Computed values

Sr/Ta co-substituted Pca2₁ HfO2 (Sr on 3.12% of cation sites, Ta on 6.25% of cation sites), fully relaxed, one Hf29Ta2SrO64 special quasirandom structure (SQS), single-domain, x_1 along the long axis and x_3 along P, with P referenced to fluorite by r²SCAN+rVV10 (remark: not checked against measurements) → e33 piezoelectric coefficient -1.41 C/m², e31 piezoelectric coefficient -1.70 C/m², e32 piezoelectric coefficient -1.46 C/m², e15 piezoelectric coefficient -0.22 C/m², e24 piezoelectric coefficient 0.69 C/m²
wurtzite Zn0.67Mg0.33O with Ga on 4.17% of the cation sites and compensating vacancies on 2.08% of the cation sites, stress-free, one quasi-random Zn29Mg16Ga2O48 cell, single domain by r2SCAN (remark: not checked against measurements) → e33 piezoelectric coefficient 1.44 C/m², e31 piezoelectric coefficient -0.64 C/m², e15 piezoelectric coefficient -0.44 C/m², effective thin-film piezoelectric coefficient e31,f -1.42 C/m²
La,H-codoped polar orthorhombic HfO2 (Pca2₁) with La on 6.25% of cation sites and H on 3.12% of anion sites, fully relaxed, one Hf30La2O62H2 special quasirandom structure (SQS), single-domain, x_1 along the long axis and x_3 along P, with P referenced to fluorite by r²SCAN+rVV10 (remark: not checked against measurements) → e33 piezoelectric coefficient -1.46 C/m², e31 piezoelectric coefficient -1.62 C/m², e32 piezoelectric coefficient -1.44 C/m², e15 piezoelectric coefficient -0.26 C/m², e24 piezoelectric coefficient 0.55 C/m²
Sr/Nb co-substituted Pca2₁ HfO2 (Sr on 3.12% of cation sites, Nb on 6.25% of cation sites), fully relaxed, one Hf29Nb2SrO64 special quasirandom structure (SQS), single-domain, x_1 along the long axis and x_3 along P, with P referenced to fluorite by PBEsol (remark: not checked against measurements) → e33 piezoelectric coefficient -1.34 C/m², e31 piezoelectric coefficient -1.73 C/m², e32 piezoelectric coefficient -1.46 C/m², e15 piezoelectric coefficient -0.22 C/m², e24 piezoelectric coefficient 0.76 C/m²
Li-Ta co-doped wurtzite GaN with 16.7% Li and 16.7% Ta on the cation sites, zero stress, single Ga32Li8Ta8N48 SQS, monodomain state by HSE06 (remark: not checked against measurements; functionals disagree widely) → e33 piezoelectric coefficient 0.81 C/m²
La-substituted polar orthorhombic HfO2 with La on 6.25% of cation sites and 1.56% of the O sites vacant to compensate it, (001)-oriented film, ε = 0% (biaxial), one Hf30La2O63 special quasirandom structure, monodomain, x1 along the long cell axis, x3 along P referenced to fluorite by LDA (remark: not checked against measurements) → e33 piezoelectric coefficient -1.53 C/m², e31 piezoelectric coefficient -1.27 C/m², e32 piezoelectric coefficient -1.40 C/m², e15 piezoelectric coefficient -0.19 C/m², e24 piezoelectric coefficient 0.65 C/m²